Simulation summary

## Ca2Ni3P in R-3m
DFT (PBEsol) results
volume per atom: 15 Å^3/atom

## Co3NiRu3 in #107, (001) plane strained biaxially by -3%
r2SCAN meta-GGA results
remark: doubtful
volume per atom: 12 Å^3/atom

## Hg2MnN4P in #42
r2SCAN meta-GGA results
maximum zone-centre phonon frequency ω_max of the modelled cell: 853.9 cm-1
largest local magnetic moment (spin contribution): 3.498 μ_B

## Mn3Nb2V in #139, at the lattice parameters of TaNb2Mn3
r2SCAN meta-GGA results
D(E) averaged from about 0.4 eV below to about 0.4 eV above E_F: 0.417 states/eV per atom

## Fe5NiPt4 in #47, (001) plane strained biaxially by +1.2%
r2SCAN meta-GGA results
D(E) averaged from about 0.2 eV below to about 0.2 eV above E_F: 0.619 states/eV per atom
spin polarisation near the Fermi level: -57.08 %
largest local magnetic moment (spin contribution): 3.307 μ_B
E_strain: 4.771 meV atom⁻¹
mean in-plane stress (negative in compression): 4.384 GPa

## Ni3Pt7 in #12, magnetic moments reversed on every other (010) plane
DFT (PBEsol) results
D(E) averaged from about 0.4 eV below to about 0.4 eV above E_F: 1.611 states/eV per atom
largest local magnetic moment (spin contribution): 0.552 μ_B
total energy minus that of the run with ferromagnetic starting moments: 13.12 meV per Ni atom

## MnSnTe4Tl2 in #121, (001) plane strained biaxially by -2%
PBEsol+DMFT results
highest long-lived on-site d-electron moment in the paramagnetic (PM) phase: 4.799 μ_B
max. instantaneous d moment: 4.821 μ_B

## C2H6N4Se2 in #14, at 3 GPa
HSE06+D3 results
minimum optical phonon frequency ω_min at the Γ point (imaginary modes negative): 66.35 cm-1

## MnScSi in #62
PET-OMat-S (machine-learned potential) results
ΔE_f: -0.6 eV atom⁻¹

## InLa2Pd4Pt2 in #12
DFT (PBEsol) results
ΔE_f: -0.8 eV atom⁻¹

## C2H4Sb4 in Cc
HSE06+D3 results
CBM effective mass: 0.46 m0

## Ni3Pt4W2 in #12
HSE06 hybrid DFT results
computed band-gap energy: 0.0 eV

## Cs2NaVI6 in P-3m1, +1.5% shear strain between [1-100] and [0001]
DFT-LDA results
remark: doubtful: the average over energy may be far from the value at the Fermi level itself, and can even change the other way
D(E) averaged from about 0.2 eV below to about 0.2 eV above E_F: 0.734 states/eV per atom

## iridium monophosphide (IrP) in #62
DFT (PBEsol) results
ΔE_f: -0.5 eV atom⁻¹

## CS2Sc4Se in #2
PET-OMat-S (machine-learned potential) results
volume per atom: 17 Å^3/atom

## CoIr7 in #225
SevenNet-l3i5 (machine-learned potential) results
ΔE_f: 0.0 eV atom⁻¹

## Cu6HfSb in #123, at the lattice parameters of HfNi6Sb
DFT (PBEsol) results
D(E) averaged from about 0.2 eV below to about 0.2 eV above E_F: 0.415 states/eV per atom

## Ge2NZr6 in #162, (11-20) plane strained biaxially by +1%
HISS results
volume per atom: 20 Å^3/atom

## HfPt2S2Se4 in #8
r2SCAN+D3(BJ) results
hole effective mass m_h* harmonically averaged over directions: 0.968 m0

## cubic calcium metasilicate perovskite in #221
DFT-LDA results
computed lowest direct bandgap: 5.546 eV

## MgPb5Se6 in #12
PET-OMat-S (machine-learned potential) results
bulk modulus B: 46 GPa

## Ge2SeS3 in Pmc21
PET-OMat-S (machine-learned potential) results
minimum optical phonon frequency ω_min at the Γ point (imaginary modes negative): -37.59 cm-1

## SnPt2Se6 in C2/m
HSE06+D3(BJ) results
remark: doubtful: it includes the strain energy of another functional's geometry
ΔE_f: -0.5 eV atom⁻¹

## LuNi2O6Ta in #146
r2SCAN meta-GGA results
volume per atom: 11 Å^3/atom

## Mn3FeHg2Al2 in Fmmm
PBEsol+DMFT results
highest long-lived on-site d-electron moment in the paramagnetic (PM) phase: 3.082 μ_B
max. instantaneous d moment: 3.320 μ_B

## AgAuCu2 in #119
WC results
D(E) averaged from about 0.2 eV below to about 0.2 eV above E_F: 0.269 states/eV per atom
mean magnitude of the group velocity on the Fermi surface: 11.81 10⁵ m/s

## KN5O2Si in #14
DFT (PBEsol) results
ΔE_f: -0.4 eV atom⁻¹

## AgCu2PTe4 in #42
HSE06 hybrid DFT results
computed band-gap energy: 0.6 eV

## CuGeTm in #186
SevenNet-l3i5 (machine-learned potential) results
minimum optical phonon frequency ω_min at the Γ point (imaginary modes negative): 77.78 cm-1

## ordered Mn8Si0.5Ge0.5 in #12
HSE06 hybrid DFT results
volume per atom: 11 Å^3/atom

## S4Se2TaW2 in #156
HSE06+D3(BJ) results
D(E) averaged from about 0.2 eV below to about 0.2 eV above E_F: 0.181 states/eV per atom

## Pb4GeS2Se3 in R-3m
BEEF-vdW results
remark: doubtful: it includes the strain energy of another functional's geometry
ΔE_f: -0.5 eV atom⁻¹